DFT results

zinc-blende GaN in F-43m, Cl substituting for N, 1 in 16
functional: r2SCAN+D4
remark: doubtful
net spin moment of the cell: 0.000 μB

intermetallic ZrHf4Co in No. 123
functional: DFT-HSE06
density of states within about 0.4 eV of the Fermi level: 0.802 states/eV per atom

NbWMo2Se8 in Cm, neutral Se vacancy (site 4 of 8), 24-atom cell, from the pure elements
functional: rVV10
formation energy: 3.03 eV

Sr2CuGe2O7 in No. 113, (100) surface, 12.4 Å film
functional: DFT-HSE06
ionization energy: 6.00 eV

BaNiSnGe2 (barium nickel tin germanide) in No. 107, (100) surface, 9.1 Å film
functional: DFT (LDA)
remark: doubtful: it includes the strain energy of another functional's geometry
surface energy: 0.87 J/m2

Ba3Cu3Si2 (barium copper silicide) in No. 166, point defect Cu_Si^0, 32-atom cell
functional: DFT-HSE06
density of states within about 0.4 eV of the Fermi level: 0.403 states/eV per atom

TiCl3 (titanium chloride) in No. 15
functional: PBEsol+DMFT
remark: doubtful: the cells may differ in a second way, such as a distortion that only some of them made, so their differences needn't come from the stated change
computed band gap: 0.00 eV

intermetallic Ca2PdCuAl4 in No. 38, (010) surface, 4.2 Å film
functional: vdW-DF2
remark: doubtful
density of states within about 0.2 eV of the Fermi level: 0.713 states/eV per atom

intermetallic AgCu8 in No. 139, point defect In_Ag, 1 in 5
functional: r2SCAN+SOC
remark: doubtful: it includes the strain energy of another functional's geometry
substitution energy: -0.16 eV

PdCu4 in I4/m
functional: DFT-r2SCAN
computed band gap: 0.00 eV

GaAl3AsPSb2 in No. 8
functional: DFT-HSE06
density: 4.108 g/cm³
mean distance to the nearest neighbour: 2.472 Å
lattice constant a: 13.80 Å
lattice constant b: 4.146 Å
lattice constant c: 7.175 Å
β of the conventional cell: 100.0 °

KPO2F2 in No. 62, point defect v_P^0, 24-atom cell
functional: SCAN+rVV10
net spin moment of the cell: 3 μB
largest spin moment on one atom: 0.862 μB

CdSiP2 in No. 122, point defect Cu_Si, 1 in 10
functional: DFT-HSE06
remark: doubtful: the run may have ended in a false, metastable or unconverged electronic or spin state
substitution energy: 3.33 eV

NbVCu2Ge4 (niobium vanadium copper germanide) in No. 99, point defect Va_Cu^0, 32-atom cell
functional: DFT-r2SCAN
mean outward shift of the defect site's first shell of neighbours: -0.058 Å
largest shift of a host atom: 0.135 Å

WCoGe (tungsten cobalt germanide) in No. 62
functional: DFT-PBEsol
density of states within about 0.4 eV of the Fermi level: 0.728 states/eV per atom

Y2Co2IrRh in C2/m
functional: DFT-r2SCAN
remark: not the ground state
net magnetic moment: 0.59 μB/atom

intermetallic LuPb2 in No. 139, (100) surface, 5.8 Å film
functional: vdW-DF2
density of states within about 0.2 eV of the Fermi level: 1.041 states/eV per atom

SrIrCoSi2 in I-4m2, (100) surface, 6.0 Å film
functional: DFT-PBEsol
work function: 3.85 eV

HfSn3SSe7 in No. 156, point defect Sb_Se (site 4 of 7), 1 in 21
functional: optB88-vdW
remark: doubtful: it includes the strain energy of another functional's geometry
substitution energy: 1.51 eV

HfSnS2Te2 in No. 164, point defect Sn_Te^0, 24-atom cell, from the pure elements
functional: HSE06+D3(BJ)
remark: doubtful: it includes the strain energy of another functional's geometry
formation energy: 2.78 eV

In2AlGaP2As2 in No. 3
functional: DFT-r2SCAN
transverse speed of sound in a polycrystal: 2.918 km/s
elastic Debye temperature: 334.4 K

cinnabar-type HgSe
functional: HSE06+D3(BJ)
computed widest gap near the Fermi level: 1.473 eV
computed gap between filled and empty levels: 1.473 eV
measured: HgSe (F-43m): band gap 0.0 eV (zero-gap material)

Y5Au2Sb (yttrium gold antimonide) in No. 140, point defect Ag_Au, 1 in 8
functional: DFT-r2SCAN
lattice constant a: 8.086 Å
lattice constant c: 13.03 Å
mean distance from the doped site to its 9 nearest neighbours: 3.076 Å
change in volume per atom: 0.130 %

V in No. 229, point defect Ni_V, 1 in 32
functional: DFT-r2SCAN
lattice constant a: 2.974 Å
mean distance from the doped site to its 8 nearest neighbours: 2.585 Å
change in volume per atom: -0.896 %

HgZn3STe3 in Amm2, neutral Zn-on-Hg antisite, 32-atom cell
functional: evGW0@r2SCAN
computed widest gap near the Fermi level: 1.036 eV
computed gap between filled and empty levels: 1.036 eV

Ag2SiSe3 in No. 14, (010) surface, 10.3 Å film
functional: HISS+SOC
ionization energy: 6.33 eV

CdPbO3 (cadmium lead oxide) in No. 148, point defect P_O, 1 in 18
functional: DFT-r2SCAN
lattice constant a: 5.727 Å
lattice constant c: 15.38 Å
mean distance from the doped site to its 4 nearest neighbours: 2.629 Å
change in volume per atom: 4.325 %

TaAgS2 (tantalum silver sulfide) in No. 194, (10-10) surface, 14.2 Å film
functional: DFT-r2SCAN
mean distance to the nearest neighbour: 2.420 Å
distance between the film's outermost nuclei: 12.75 Å
shortest distance between two atoms: 2.388 Å

HfTeHI in No. 160, two-dimensional (2D) nanosheet, 1 layer
functional: HISS+SOC
mean electron effective mass: 1.03 m_e

ZrTeHI in No. 160, two-dimensional (2D) nanosheet, 2 layers
functional: HSE06+D3(BJ)
mean electron effective mass: 1.19 m_e

HgZnO2 (mercury zinc oxide) in No. 122, (110) surface, 7.0 Å film
functional: vdW-DF3-opt1
ionization energy: 6.32 eV

intermetallic Ru2Co3Ni in No. 156, (11-20) surface, 7.8 Å film
functional: DFT-HSE06
largest spin moment on one atom: 2.142 μB